Simulation summary

crystal, space group, system, method, remark, surface energy [J m⁻²]
Pd₆La₂B (0001) surface, "P3̄m1, no. 164", 5.3 Å film, HSE06, doubtful: it includes the strain energy of another functional's geometry, 0.8
AlIn₂NAs₂ (112̄0) surface, "P3m1, no. 156", 5.9 Å film, r²SCAN, -, 0.7
Sc5AsSe4, Immm, "(100) surface, 7.6 Å film", rev-vdW-DF2, doubtful: it includes the strain energy of another functional's geometry, 1.1
Co2Si, Pnma, "(110) surface, 5.8 Å film", GGA-PBEsol, -, 2.8
Rb2CaCl2I2, I4/mmm, "(100) surface, 10.6 Å film", r²SCAN, -, 0.2
PtCuF₆ (101̄0) surface, "R3̄, no. 148", 5.8 Å film, r²SCAN, -, 0.7
ZrIrCuAl, F-43m, "(110) surface, 8.9 Å film", LDA, doubtful: it includes the strain energy of another functional's geometry, 2.1
LaNi2GeSb, P4/nmm, "(110) surface, 8.6 Å film", TM, doubtful: it includes the strain energy of another functional's geometry, 1.5
MoNiAs, P-62m, "(10-10) surface, 5.2 Å film", PET-OMat-S (machine-learned potential), -, 1.6
AlWO₄ (010) surface, "P2₁/c, no. 14", 9.0 Å film, LDA, doubtful: it includes the strain energy of another functional's geometry, 1.6
Mn4AlC2As, P-6m2, "(11-20) surface, 7.3 Å film", MACE-MPA-0 (machine-learned potential), -, 1.7
BiIn (010) surface, "Pmmn, no. 59", 16.9 Å film, GGA-PBEsol, doubtful, 0.4
Ni₄CoSc₅ (110) surface, "P4/mmm, no. 123", 6.6 Å film, MACE-MPA-0 (machine-learned potential), -, 1.3
Rh₂Ge (100) surface, "Pnma, no. 62", 10.8 Å film, HSE06, doubtful: it includes the strain energy of another functional's geometry, 2.0
YMoO3, Pnma, "(100) surface, 11.8 Å film", GGA-PBEsol, "not the ground state; doubtful: the cells may be in different spin or electronic states, so their differences needn't come from the stated change", 1.3
SnCdS₂ (112̄0) surface, "P6₃mc, no. 186", 6.0 Å film, SevenNet-l3i5 (machine-learned potential), -, 0.2
ZnCdO₂ (010) surface, "Pna2₁, no. 33", 13.7 Å film, HSE06, -, 0.9
SnAg₅ (010) surface, "Cmmm, no. 65", 12.1 Å film, MACE-MPA-0 (machine-learned potential), -, 0.9
SnAu₂ (101) surface, "I4/mmm, no. 139", 10.2 Å film, LDA, doubtful: it includes the strain energy of another functional's geometry, 0.8
CdTlBr₃ (001) surface, "Pnma, no. 62", 7.6 Å film, HSE06, -, 0.1
In₃Sc₂Ca (110) surface, "P4/mmm, no. 123", 10.1 Å film, r²SCAN, -, 0.8
PtIr₂ (0001) surface, "P3̄m1, no. 164", 6.7 Å film, rev-vdW-DF2, doubtful: it includes the strain energy of another functional's geometry, 3.0
V₄N₂PAs (112̄0) surface, "P6̄m2, no. 187", 7.5 Å film, HSEsol, doubtful: it includes the strain energy of another functional's geometry, 1.8
RuNi, P3m1, "(11-20) surface, 5.3 Å film", r²SCAN, -, 2.8